Calculated properties

Crystal, Space group, System, Theory, Remark, "Gradient of formation energy against tensile biaxial strain, (001) plane, charge -2, p-type limit (EF at VBM) [meV/%]", "∂E_form/∂ε for [100] uniaxial loading with free lateral relaxation, tensile strain positive, charge -2, Fermi energy at the VBM [meV/%]"
beta-Ga2O3, C2/m, "C on O's site next to Mg on Ga's site, in its lowest form at each charge", DFT-r2SCAN, the pair may not be bound; the supercell may bias an open shell's anisotropy; not checked against measurements, -221, -70